DFT results

Within GGA-PBEsol, MgScAu2 (Fm-3m) is found to have a heat of formation of -0.76 eV atom⁻¹.
Lu2Zr2Se7 (Fd-3m) was studied in GGA-PBEsol, where its calculated energy band gap equals 0.00 eV.
Within GGA-PBEsol, SnGe2O6 (Ima2) is found to have a CBM effective mass of 0.32 m0.
Within TASK, La2Mn2O3S2 (I4/mmm) is found to have a magnetic moment of 0.00 μ_B/atom.
Hf2TiS6 (C2/m) was studied in HSE06+D3(BJ) (remark: doubtful: it includes the strain energy of another functional's geometry), where its heat of formation equals -1.74 eV atom⁻¹.
Within PET-OMat-S (machine-learned potential), HfZr2N (C2) is found to have a G_Hill of 69.14 GPa, a Young's modulus (Voigt–Reuss–Hill average) of 178.0 GPa, a max. Γ phonon freq. (computed cell) of 508.3 cm-1, a formation energy referenced to the P6322 phases of Hf3N and Zr3N of -1.513 meV/atom, a VRH Poisson's ratio of 0.287 and a vL (polycrystal) of 5.176 km/s.
Within r²SCAN, KSeO2Br (P2_1/m) (remark: doubtful) is found to have a directionally averaged hole effective mass (harmonic mean) of 0.630 m0.
Within GGA-PBEsol, Cd4MgS5 (I-4m2) is found to have a heat of formation of -0.80 eV atom⁻¹.
Within N12, InGa3As3N (Pm) is found to have an average volume per atom of 20.4 Å³ per atom.
Within revM06, Sc2Se3 (Immm) (-0.5% uniaxial strain along [010]) is found to have a calculated energy band gap of 3.02 eV. Experiment gives unstrained Sc2Se3 (Fddd) a band gap of 2.13 eV.
WCoGe (P6_3mc) (constrained to the NbCoGe lattice) was studied in GGA-PBEsol, where its mean nearest-neighbour distance equals 2.395 angstrom and its average distance from the W site to its 14 nearest neighbors equals 2.847 angstrom.
Within r²SCAN, TiV2MoO6 (R3) ((11-20) biaxial strain, ε = -2.4%) (remark: doubtful; without LO-TO splitting) is found to have a highest phonon wavenumber at q = 0 (without LO–TO splitting) of 642 cm-1.
TaMo5 (Cmmm) was studied in GGA-PBEsol, where its near-Fermi-level density of states (DOS, window half-width ≈ 0.2 eV) equals 0.516 states/eV per atom.
Within HSE, In2SbAlP3As (Pm) is found to have an average volume per atom of 25.2 Å³ per atom.
Within HSE, SrRhGe3 (I4mm) (at 5 GPa) (remark: without LO-TO splitting) is found to have a highest phonon wavenumber at q = 0 (without LO–TO splitting) of 264 cm-1.
Within r²SCAN, MgIn2Se4 (I-42m) ((110) biaxial strain, ε = +1.6%) is found to have a lowest optical-branch frequency at the BZ center (negative for an imaginary mode) of 64.81 cm-1.
Within HSE, In2Al2N3As (Pm) ((001) biaxial strain, ε = -2%) is found to have a calculated energy band gap of 0.00 eV.
TaRuRhCu (Pmmm) was studied in GGA-PBEsol, where its near-Fermi-level density of states (DOS, window half-width ≈ 0.2 eV) equals 0.915 states/eV per atom, its average vF equals 2.762 10⁵ m/s, its G_Hill equals 109.3 GPa, its Young's modulus (Voigt–Reuss–Hill average) equals 287.7 GPa, its orientationally averaged unscreened plasma frequency equals 4.411 eV and its direction-averaged resistivity scaling figure of merit (ρ0λ) equals 9.043 10⁻¹⁶ Ω m².
AlBr2I (P-1) (at 2 GPa) was studied in PET-OMat-S+D3(BJ) (machine-learned potential), where its lowest optical-branch frequency at the BZ center (negative for an imaginary mode) equals 46.41 cm-1.
Within r²SCAN+SOC, Fr3CsPt2H4 (Amm2) ((100) biaxial strain, ε = +3%) is found to have an average volume per atom of 28.7 Å³ per atom.
Within rVV10, InGaSSe (R3m) is found to have an average volume per atom of 26.3 Å³ per atom.
Cd2Si2PSbAs2 (C2) (+2% axial strain in the [010] direction) was studied in GGA-PBEsol (remark: without LO-TO splitting), where its highest phonon wavenumber at q = 0 (without LO–TO splitting) equals 445 cm-1.
Within GGA-PBEsol, LaGa2Ge2 (P-3m1) is found to have a heat of formation of -0.46 eV atom⁻¹.
Within HSE, Mg2YAg (F-43m) (remark: doubtful: it includes the strain energy of another functional's geometry) is found to have a heat of formation of -0.20 eV atom⁻¹.
Within r²SCAN, Ni9Cu2Ag (C2/m) is found to have a heat of formation of 0.10 eV atom⁻¹.
InGa3N2As2 (R3m) was studied in HSE, where its average volume per atom equals 17.9 Å³ per atom.
Mg4SnSiO8 (F-43m) was studied in DD-r²SCANH, where its calculated direct band gap equals 6.845 eV.
Within SG4, Rb2SeBr4 (I4/mmm) ((110) biaxial strain, ε = +1%) is found to have a lowest optical-branch frequency at the BZ center (negative for an imaginary mode) of 28.08 cm-1, an average electronic part of the relative permittivity of 3.217 and a long-wavelength index of refraction (isotropic average) of 1.794.
InGa5N6 (P3m1) was studied in GGA-PBEsol, where its average volume per atom equals 12.0 Å³ per atom.
Ti3GaB4 (Pmmm) was studied in GGA-PBEsol, where its θD from elastic constants equals 879.1 K.
Sc2MoZn (P4/mmm) was studied in r²SCAN+rVV10, where its heat of formation equals -0.04 eV atom⁻¹.
HgGa2Se2Te2 (C2) was studied in PET-OMat-S (machine-learned potential), where its lowest optical-branch frequency at the BZ center (negative for an imaginary mode) equals 38.34 cm-1.